First-principles data

When Li6AsBi (P-6m2) is calculated with BEEF-vdW, the electron band mass is 0.29 m0. When Ta2SnS6 (P1) (P1 ordering) is calculated with rVV10, the volume is 24 Å3/atom. We ran PET-OMAD-S (machine-learned potential) on Mg2Ti4CN (P-3m1) and found that its E_form is -0.8 eV atom⁻¹. We ran MACE-MPA-0 (machine-learned potential) on CoGa2Al6 (P-62m) and found that its volume is 16 Å3/atom.